Simulation summary

At the ωB97X-D3(BJ) level, the gas-phase ligand exchange Ir(EtCp)(cod) + AlCl3 → Ir(cod)Cl + Al(EtCp)Cl2 (cod: 1,5-cyclooctadiene) shows a d(Ir–Cl) of the new bond in the first product of 2.29 Å, an Ir–Cl Mayer bond order in the first product (new bond) of 0.84, a net atomic charge of Ir in the first product by Hirshfeld partitioning of 0.24 e, an interatomic distance R(Al-C) of the newly created bond in the second product of 2.18 Å, an Al-C Mayer BO (bond formed, product 2) of 2.16 and a Hirshfeld charge on Al in the second product of 0.45 e.